First-principles data

Calculations on the Cu3Ni4 (100) surface (I4/mmm, #139) (film thickness 6.2 Å) with MACE-MPA-0 (machine-learned potential) yield a surface energy per unit area of 2.19 J m-2. With r2SCAN, we obtain for diniobium carbide (P-3m1, #164) a mean density of states in a window of roughly ±0.2 eV centred on E_F of 0.326 states/eV per atom. Calculations on Ir substituting for Ti in TiO2-II (Pbcn) (1 in 8) with HSE06 (remark: doubtful: it includes the strain energy of another functional's geometry) yield an energy of substitution of 7.92 eV. With r²SCAN+rVV10, we obtain for Zr2TiNbN4 (P-6m2) (remark: doubtful: it includes the strain energy of another functional's geometry) a ΔE_f of -1.77 eV atom⁻¹. Calculations on the FrO2Y (11-20) surface (P6_3/mmc, #194) (film thickness 5.3 Å) with r²SCAN+D3(BJ) yield an ionization potential (IP) of 2.85 eV. Calculations on Zn substituting for Co in Ir2CoNi (I4/mmm) (11.1% Zn) with N12 (remark: doubtful) yield a net magnetic moment of the simulation cell (spin only) of 0.140 μ_B. With PBEsol, we obtain for the PtRhW (110) surface (I4mm, #107) (film thickness 5.8 Å) a mean density of states in a window of roughly ±0.2 eV centred on E_F of 0.987 states/eV per atom. With vdW-DF-C09, we obtain for a (110) surface slab of AlCuIrNi (thickness ≈ 8 Å, Pt substituted for the outermost Al) a mean density of states in a window of roughly ±0.2 eV centred on E_F of 1.081 states/eV per atom. Calculations on AlAs2Ga4P3 (F222, #22) with r²SCAN+D3(BJ) yield an electron band mass of 0.31 mₑ. Calculations on the AsBa2MgSb (100) surface (Cmc2_1, #36) (film thickness 9.5 Å) with r2SCAN yield a surface energy per unit area of 0.72 J m-2. Calculations on the Fe2NiPdPt2 (010) surface (Cm, #8) (film thickness 3.8 Å) with HSE06 yield a WF of 4.84 eV. Calculations on Ag4La5Y (P4/mmm, #123) with optB88-vdW yield a mean density of states in a window of roughly ±0.2 eV centred on E_F of 1.343 states/eV per atom. Calculations on AlGaIn2Te4 (C2, #5) with PBEsol yield a ΔE_f of -0.22 eV atom⁻¹. Calculations on lanthanum substituting for thorium in BaK2S4Th (P2/m, #10) (1 in every 4 substituted) with r2SCAN yield a lattice parameter a of 7.716 Å, a unit cell dimension b of 4.342 Å, a unit-cell parameter c of 7.759 Å, a ⟨d_NN⟩ (dopant site, 6-fold coordination) of 2.950 Å and a change in average atomic volume of 0.589 %. Calculations on MoPt4W (P4/mmm, #123) with HISS+SOC yield a calculated E_g of 0.00 eV. With r2SCAN, we obtain for AlCo2Zr (Pm-3m, #221) a lattice parameter a of 6.073 Å, a density ρ of 7.000 g/cm³, a nearest-neighbor distance averaged over all atoms of 2.581 Å and a mean Zr–neighbor distance (8 nearest neighbors) of 2.680 Å.